Simulation summary

hafnium zirconate (HfZrO4) [No. 7], Au(Hf) defect, polar orthorhombic phase, Hf and Zr in alternate (001) planes, charge 0, spin 1/2, about C1 symmetry, nucleus: O with 1 Au at 2.05 Å, 1 Hf at 2.19 Å and 2 Zr at 2.20 to 2.32 Å, 2.56 Å from the atom with the most spin by HSE06 -> principal ¹⁷O hyperfine value (smallest in size) -5.17 MHz, principal ¹⁷O hyperfine value (middle in size) -5.40 MHz, principal ¹⁷O hyperfine value (largest in size) -23.9 MHz, core-polarization part of the isotropic ¹⁷O hyperfine coupling 4.71 MHz
C-type yttrium sesquioxide, V(O)-N(O), charge +2, spin 1/2, about C1 symmetry, nucleus: O with 4 Y at 2.24 to 2.34 Å, 3.23 Å from the atom with the most spin by HSE06 -> principal ¹⁷O hyperfine value (smallest in size) 0.00 MHz, principal ¹⁷O hyperfine value (middle in size) -0.07 MHz, principal ¹⁷O hyperfine value (largest in size) -5.00 MHz, core-polarization part of the isotropic ¹⁷O hyperfine coupling 1.22 MHz
α-quartz silicon(IV) oxide, Sn(Si)-Hf(Si), charge +1, spin 1/2, about C1 symmetry, nucleus: O with 1 Si at 1.61 Å and 1 Hf at 1.89 Å, 2.54 Å from the atom with the most spin by HSE06 -> principal ¹⁷O hyperfine value (smallest in size) 0.17 MHz, principal ¹⁷O hyperfine value (middle in size) 0.52 MHz, principal ¹⁷O hyperfine value (largest in size) -21.2 MHz, core-polarization part of the isotropic ¹⁷O hyperfine coupling 5.70 MHz
rutile TiO2 [P42/mnm], Pt on Ti's site, charge -1, spin 1/2, about D2h symmetry, nucleus: O with 3 Ti at 1.95 Å, 4.55 Å from the atom with the most spin, mean of 2 alike by HSE06 -> principal ¹⁷O hyperfine value (smallest in size) 0.45 MHz, principal ¹⁷O hyperfine value (middle in size) -0.60 MHz, principal ¹⁷O hyperfine value (largest in size) -3.38 MHz, core-polarization part of the isotropic ¹⁷O hyperfine coupling -0.66 MHz
corundum (aluminum(III) oxide), La(Al)-La(Al), charge -1, spin 1/2, about C1 symmetry, nucleus: O with 4 Al at 1.87 to 2.04 Å, 3.04 Å from the atom with the most spin by HSE06 -> principal ¹⁷O hyperfine value (smallest in size) -17.5 MHz, principal ¹⁷O hyperfine value (middle in size) -17.6 MHz, principal ¹⁷O hyperfine value (largest in size) -20.2 MHz, core-polarization part of the isotropic ¹⁷O hyperfine coupling 0.26 MHz
orthorhombic hafnium(IV) oxide (HfO2) [No. 29], Sc(Hf)-Al(Hf), charge -1, spin 1/2, about C1 symmetry, nucleus: O with 1 Al at 1.99 Å and 2 Hf at 2.05 to 2.17 Å, 2.32 Å from the atom with the most spin by HSE06 (remark: this charge is never the stable one; the electron may be partly the host's own) -> principal ¹⁷O hyperfine value (smallest in size) -10.9 MHz, principal ¹⁷O hyperfine value (middle in size) -11.6 MHz, principal ¹⁷O hyperfine value (largest in size) -107 MHz, core-polarization part of the isotropic ¹⁷O hyperfine coupling 26.8 MHz
baddeleyite (zirconium(IV) oxide), Nb(Zr)-Hf(Zr), charge -1, spin 1, about C1 symmetry, nucleus: O with 2 Zr at 2.01 to 2.09 Å and 1 Nb at 2.14 Å, 2.14 Å from the atom with the most spin by HSE06 -> principal ¹⁷O hyperfine value (smallest in size) 0.57 MHz, principal ¹⁷O hyperfine value (middle in size) 3.30 MHz, principal ¹⁷O hyperfine value (largest in size) 6.02 MHz, core-polarization part of the isotropic ¹⁷O hyperfine coupling 0.92 MHz
orthorhombic disilicon dinitride oxide (Si2N2O) [No. 36], O(N)-B(Si), charge +1, spin 1/2, about C1 symmetry, nucleus: O with 2 Si at 1.65 Å, part of the defect, 2.98 Å from the atom with the most spin by HSE06 -> principal ¹⁷O hyperfine value (smallest in size) 0.08 MHz, principal ¹⁷O hyperfine value (middle in size) 1.03 MHz, principal ¹⁷O hyperfine value (largest in size) 1.17 MHz, core-polarization part of the isotropic ¹⁷O hyperfine coupling 0.06 MHz